| Crystal | Symmetry | System | Theory | Remark | Result |
|---|---|---|---|---|---|
| cubic Ba2BiTaO6 | Fm-3m | - | MACE-MPA-0 (machine-learned potential) | - | lowest optical phonon at the zone centre (negative if imaginary) -131.1 cm⁻¹ |
| Y4ZrSc3P4 | C2/m | - | DFT (r2SCAN) | - | formation energy -1.20 eV per atom |
| InAl3P2Sb2 | P-4m2, No. 115 | - | hybrid DFT (HSE06) | - | formation energy -0.37 eV per atom |
| HgSb2Se2Cl2 | C2/m, No. 12 | ε_biax = +0.8% in the (001) plane | DFT (r2SCAN) | - | lowest optical phonon at the zone centre (negative if imaginary) -34.81 cm⁻¹ |
| Rh3Sn | P63/mmc, No. 194 | using the Ni3Sn cell parameters | DFT-PBEsol | doubtful | density of states within about 0.2 eV of the Fermi level 0.688 states/eV per atom |
| BaLaAg2Sb2 | P-3m1 | - | PET-MAD-S 1.6 (machine-learned potential) | - | bulk modulus 48 GPa |
| RbLaO2 | P63/mmc | - | DFT-PBEsol | - | elastic Debye temperature 303.7 K |
| TiSTe | P-3m1, No. 164 | - | r2SCAN+rVV10 | - | density of states within about 0.2 eV of the Fermi level 0.459 states/eV per atom |
| ScAl5N6 | P-4m2, No. 115 | - | PET-MAD-S 1.6 (machine-learned potential) | - | formation energy -1.64 eV per atom |
| CaMgSe2 | P4/mmm, No. 123 | - | DFT (r2SCAN) | - | electron effective mass 0.29 electron masses |
| Hf3C2 | R3m, No. 160 | - | hybrid DFT (HSE06) | - | calculated band gap 0.00 eV |
| Ca4Pt2FeNiN2 | I4/mmm | - | DFT (LDA) | - | density of states within about 0.4 eV of the Fermi level 0.497 states/eV per atom; spin polarisation near the Fermi level -21.12 %; largest spin moment on one atom 1.393 μB |